Simulation summary

## La2NBr2F (010) surface in Ibam
r2SCAN+rVV10 results
ionization potential: 6.3 eV

## Hf2TiO6 (31-1) surface in C2/c
r²SCAN results
ionization potential: 7.2 eV

## CdBe2Se3 in Fdd2, (100) surface
r2SCAN+rVV10 results
ionization potential: 6.2 eV

## Ti2SnO6 (110) surface in P4_2/mnm
r2SCAN+rVV10 results
ionization potential: 7.9 eV